Simulation summary

[r2SCAN on HSE06 geometries] wurtzite GaN in P63mc, Re on Ga's site, charge +3, spin 1/2, about Cs symmetry, nucleus: Re with 4 N at 1.86 to 1.88 Å, part of the defect and with the most spin (remark: transition-metal guests' couplings missed their lab check; the orbital term is left out, and may be large): anisotropic ¹⁸⁷Re hyperfine constant b (A∥ = a + 2b) = -170 MHz